With rev-vdW-DF2, we obtain for S substituting for Se in Y2TeSe [P63/mmc] (1 in 8) a DOS near EF (about ±0.4 eV) of 0.360 states/eV per atom.
Calculations on a TiNi2Ga(110) slab [P4/mmm, #123] (6.4 Å thick film) with optPBE-vdW (remark: doubtful: it includes the strain energy of another functional's geometry) yield a γ_surf of 1.3 J/m2.
With HSE06 hybrid DFT, we obtain for YLuH2O2S2 [Pm, #6] an average electron effective mass of 1.32 m₀.
With DFT (PBEsol), we obtain for a neutral O vacancy in YO [R-3m] (28-atom cell, Y-rich) a formation enthalpy of 0.6 eV.